Simulation summary

DFT (r2SCAN) gives a Zn atom (neighbours O at 2.07, 2.08, 2.11, 2.16 and 2.16 Å; nearest metal Zn at 2.71 Å; 3.2 Å from the defect) at interstitial H (charge +1; as a hydroxyl; nearest metals Zn at 2.4 Å, In at 2.7 Å, In at 2.9 Å, Zn at 2.9 Å and In at 2.9 Å) in amorphous InGaZnO4 (a-InGaZnO4) (remark: not checked against measurements; a learned potential made the glass; includes a lasting rearrangement of the glass; without the cell's charged background, about 0.2 eV higher per unit of positive charge; with the core hole its sign may differ) a ΔEB(Zn 1s, initial state) with respect to the pristine-film Zn average of 0.12 eV and an initial-state zinc 1s core-electron binding energy minus that of the same atom without the defect of -0.78 eV.